{"formula": "TiSi2", "sg": "Fddd, No. 70", "case": "random distribution of Mg on the Ti sublattice, 2.9 defects per 100 lattice sites, i.e. 9% of the Ti sublattice", "xc": "PBEsol", "typical d_NN(Mg–Mg) [angstrom]": 4.52, "typical d_NN(Mg→Ti) [angstrom]": 3.17, "typical d_NN(Mg→Si) [angstrom]": 2.61, "typical d_NN(Ti–Ti) [angstrom]": 3.18, "typical d_NN(Ti→Si) [angstrom]": 2.54, "typical d_NN(Si–Si) [angstrom]": 2.51}